First-principles data

crystal  space group  case  method  remark  surface energy γ [J/m^2]
In₃NSb₂ (100)  I4̄m2  d_slab = 4.2 Å  PET-OMat-S (machine-learned potential)  -  0.23
In₂MgSe₄ (101)  I4̄2m  d_slab = 20.7 Å  MACE-MPA-0 (machine-learned potential)  -  0.37
Ba₂PtSi (010)  Amm2  d_slab = 7.5 Å  PET-OMat-S (machine-learned potential)  -  0.55
ordered Sc₀.₂In₀.₈N (010)  Cm  d_slab = 7.0 Å  r²SCAN  -  1.55
Cd₅HgTe₆ (100)  C2  d_slab = 6.9 Å  r²SCAN  -  0.29
AuCuPt₂ (112̄0)  R3̄m  d_slab = 12.4 Å  HISS  doubtful: it includes the strain energy of another functional's geometry  1.76
AsN₂SZr₄ (112̄0)  P6̄m2  d_slab = 5.1 Å  r²SCAN  -  1.65
AgIr₃Sc₄ (112̄0)  R3̄m  d_slab = 11.4 Å  LDA  doubtful: it includes the strain energy of another functional's geometry  1.95
Mn₆SiV₅ (010)  Cmmm  d_slab = 6.0 Å  PET-OMat-S (machine-learned potential)  -  3.02
Au₂GaY₃ (110)  P4/mmm  d_slab = 7.5 Å  HSE06  doubtful: it includes the strain energy of another functional's geometry  1.10
CaGeSr (110)  F4̄3m  d_slab = 5.2 Å  PBEsol+D3(BJ)  doubtful: it includes the strain energy of another functional's geometry  0.85
Co3Cu4  I4mm  (100) surface, 3.7 Å film  PET-OMat-S (machine-learned potential)  -  1.99
Al₂Co₃Cu (110)  P4mm  d_slab = 5.9 Å  r²SCAN+rVV10  doubtful: it includes the strain energy of another functional's geometry  2.00
MgS₂Sc (112̄0)  R3̄m  d_slab = 5.4 Å  HSE06  doubtful: it includes the strain energy of another functional's geometry  1.00
Ag₂InY₃ (110)  P4/mmm  d_slab = 10.2 Å  HSE03  doubtful: it includes the strain energy of another functional's geometry  1.02
AgAu₂CaZn₂ (112̄0)  P3̄m1  d_slab = 8.9 Å  r²SCAN+SOC  doubtful: it includes the strain energy of another functional's geometry  1.03